Crystal & System & Functional & Remark & Relative enthalpy ΔH at 298 K (isolated reactants taken as zero) [kJ mol⁻¹] \\
\hline
intermediate of the gas-phase ligand exchange Hf(N(CH3)2)3Cp + AlCl3 → Hf(N(CH3)2)2CpCl + Al(N(CH3)2)Cl2 & singlet, with both the old and the new bonds, off the path & ωB97M-V//ωB97X-D3(BJ) & not checked against measurements & -196.1 \\
the reactant complex of the gas-phase insertion NiCl2 + SiHCl → Ni(SiHCl2)Cl & triplet & ωB97M-V//ωB97X-D3(BJ) & not checked against measurements & -108.9 \\
the reactant complex of the gas-phase ligand exchange RhCl(PF3)2 + SiH(CH3)3 → RhH(PF3)2 + SiCl(CH3)3 & singlet & ωB97M-V//ωB97X-D3(BJ) & not checked against measurements & -102.3 \\
intermediate of the gas-phase protolysis Ru(CH2CHCH2)2(cod) + HI → Ru(CH2CHCH2)(cod)I + CH3CHCH2 & singlet, whose only reacting bonds are the old Ru-C and the new H-C; cod: 1,5-cyclooctadiene & PW6B95-D3(BJ)//ωB97X-D3(BJ) & not checked against measurements & 16.9 \\
reactant complex of the gas-phase ligand exchange Ga(CH3)3 + Si(CH3)3(N(CH3)2) → Ga(N(CH3)2)(CH3)2 + Si(CH3)4 & singlet & ωB97M-V//ωB97X-D3(BJ) & not checked against measurements & -75.7 \\
the reactant complex of the gas-phase protolysis Ir(acac)(CO)2 + (CH3)2NNH2 → Ir(CH3N(CH3)NH)(CO)2 + Hacac & singlet; Hacac: acetylacetone (enol), acac: acetylacetonate & r2SCAN-D4//ωB97X-D3(BJ) & not checked against measurements & -26.8 \\
the product complex of the gas-phase protolysis Sc(Me-amd)Cp2 + HI → Sc(Me-amd)CpI + CpH & singlet; Me-amd: N,N'-dimethylacetamidinate & PW6B95-D3(BJ)//ωB97X-D3(BJ) & not checked against measurements & -55.1 \\
reactant complex of the gas-phase oxidative addition MoHCp(CO)2 + Si2H6 → MoH(SiH3)2Cp(CO)2 & singlet & PBE0-D3(BJ)//ωB97X-D3(BJ) & not checked against measurements & -157.0 \\
product complex of the gas-phase protolysis Cu(hfac)(cod) + HI → Cu(cod)I + Hhfac & singlet; Hhfac: hexafluoroacetylacetone (enol), cod: 1,5-cyclooctadiene, hfac: hexafluoroacetylacetonate & r2SCAN-D4//ωB97X-D3(BJ) & not checked against measurements & -36.1 \\
reactant-side complex (gas-phase insertion, SiH2Cl2 + GeH2 → GeH2ClSiH2Cl) & singlet & PBE0-D3(BJ)//ωB97X-D3(BJ) & not checked against measurements & -41.8 \\
exit-channel complex of the gas-phase RhHCl2 + BH3 → RhH2Cl + BH2Cl ligand exchange & triplet & PW6B95-D3(BJ)//ωB97X-D3(BJ) & not checked against measurements & -131.9 \\
encounter complex for gas-phase conversion of WBr5 and SiH(CH3)3 into WHBr4 and SiBr(CH3)3 by ligand exchange & doublet & r2SCAN-D4//ωB97X-D3(BJ) & not checked against measurements; strong spin-orbit coupling is left out & -45.5 \\
pre-reaction complex of the gas-phase protonolysis CoCl2 + CH3CH(CH3)OH → Co(CH3CH(CH3)O)Cl + HCl & quartet & ωB97M-V//ωB97X-D3(BJ) & not checked against measurements & -98.2 \\